Simulation summary

[WC] Sn2ZrTiO6 in Amm2 (remark: doubtful: it relaxed to a cell whose proportions differ from the given one's by over 8%): directional harmonic mean hole mass ⟨1/mh*⟩⁻¹ = 0.485 m_e
[DFT-PBE] La₅YO₉ in P3m1, -1.2% biaxial strain in the (0001) plane: strain energy = 3.477 meV/atom, avg. in-plane stress (+ = tension) = -2.830 GPa